Calculated properties

formula & space group & system & functional & result \\
\hline
Sr$_{8}$Sb$_{5}$Te & I$\bar{4}$ & Ba atom occupying a Sr lattice site (BaSr) (site 1 of 2), 1 out of 16 & r²SCAN+SOC & density of states within about 0.4 eV of the Fermi level 0.516 states/eV per atom \\
In2PSb & P3m1 & S substituting for P, 1 in 9 & HSE12 & density of states within about 0.4 eV of the Fermi level 0.099 states/eV per atom \\
MgFeRh4Al2 & P4/mmm & neutral Fe vacancy, 32-atom cell & GGA-PBEsol & density of states within about 0.4 eV of the Fermi level 0.438 states/eV per atom; spin polarisation near the Fermi level 7.71 %; net spin moment of the cell 12.38 μB; largest spin moment on one atom 3.180 μB \\
NiRh$_{2}$Se$_{6}$ & P$\bar{1}$ & - & HLE17 & density of states within about 0.4 eV of the Fermi level 0.433 states/eV per atom \\
TlNi$_{2}$Se$_{2}$ & I4/mmm & neutral Se antisite on the Tl site (SeTl), 25-atom simulation cell & GGA-PBEsol & density of states within about 0.4 eV of the Fermi level 0.897 states/eV per atom \\
Zr$_{3}$Se$_{2}$ & I4/mmm & C atom occupying a Se lattice site (CSe), doped with 3.85% carbon & r²SCAN & density of states within about 0.4 eV of the Fermi level 0.463 states/eV per atom \\
ZnGa3Al12 & P4/mmm & neutral Al vacancy (site 4 of 5), 32-atom cell & SOGGA & density of states within about 0.4 eV of the Fermi level 0.406 states/eV per atom \\
ordered NbWS$_{2.5}$Te$_{1.5}$ & Pm & Ta atom occupying a Nb lattice site (TaNb) (4-fold site), 1 out of 4 & HSE06+D3(BJ) & density of states within about 0.4 eV of the Fermi level 0.303 states/eV per atom \\
Ni$_{4}$PtFe$_{3}$ & Cmmm & - & HSE & density of states within about 0.4 eV of the Fermi level 0.289 states/eV per atom; spin polarisation near the Fermi level -26.55 %; largest spin moment on one atom 3.487 μB \\
Au$_{2}$RhSc & P4/mmm & neutral Sc vacancy (VSc), 32-atom simulation cell & HSE & density of states within about 0.4 eV of the Fermi level 0.258 states/eV per atom \\
Ir4Zn3Si & I4/mmm & neutral O interstitial, 32-atom cell & HSE & density of states within about 0.4 eV of the Fermi level 0.207 states/eV per atom \\
Cr$_{2}$PdTe$_{4}$ & I4$_{1}$/amd & - & r²SCAN & density of states within about 0.4 eV of the Fermi level 0.540 states/eV per atom; spin polarisation near the Fermi level -4.05 %; largest spin moment on one atom 3.233 μB \\